crystal; space group; theory; volume [Å³/atom]
tetragonal Cd2HgSSe2; I-4m2; PBE; 29